Calculations on Hf4Sc2LiNaO12 in No. 6 with MACE-MPA-0 (machine-learned potential) (remark: without LO-TO splitting) yield a top optical phonon of 766 cm⁻¹. Calculations on Mg3BeO4 in No. 121 with PET-OMat-S (machine-learned potential) (remark: without LO-TO splitting) yield a top optical phonon of 630 cm⁻¹.